Calculated properties

According to r2SCAN on r2SCAN+rVV10 geometries, the reaction P-O + H2 → P-H + H-O of one molecule with one P-O bond in P-doped silica glass (PSG, atomic P/Si = 1/8, Si₃₂P₄O₇₄ supercell) (at a representative 1.55 Å P–O bond, attacked P coordinated by 4 O, leaving O by 1 P and 1 Si, P–O–Si angle 145°) (remark: not checked against measurements; the glass is a bond-switching model) has a pre-reactive complex energy relative to the separated reactants (free molecule and empty glass) of 0.26 eV. At the PBEsol on rescaled r2SCAN geometries level, a freestanding 1.05 nm (110) film of cubic RuAl (ruthenium aluminide) [Pm3̄m] (5-atomic-layer slab, ordered F adsorption on the top side at a coverage of 7.9 × 10¹⁴ atoms/cm², conduction along [001] at 300 K) (remark: not checked against measurements; functionals differ widely on its moments) shows a ballistic-limit G/W (chemical potential shift Δμ = -0.2 eV) of 17.1 G₀/nm, a ballistic-limit G/W (chemical potential shift Δμ = -0.1 eV) of 15.7 G₀/nm, a ballistic-limit G/W (chemical potential shift Δμ = +0.1 eV) of 13.0 G₀/nm and a ballistic-limit G/W (chemical potential shift Δμ = +0.2 eV) of 12.9 G₀/nm.